First-principles data

DD-PBE0 on HSE06 geometries gives the vacancy-F pair (VO–FO) in hexagonal La2O3 in P-3m1, #164 (charge -3, spin 1, on the O site with 6 La at a mean 2.73 Å and the O site with 4 La at a mean 2.39 Å, about C1 symmetry, nucleus: La with 5 O at 2.36 to 3.12 Å and 1 F at 2.94 Å, 3.84 Å from the atom with the most spin) (remark: hardly checked against measurements for such a metal; the ground state is unsure; the orbital term is left out, and may be large; the isotropic part lacks core polarization) a ¹³⁹La Fermi contact hyperfine coupling of 53.0 MHz and a ¹³⁹La dipolar hyperfine term A_dip (A∥ = A_iso + 2A_dip) of 6.89 MHz.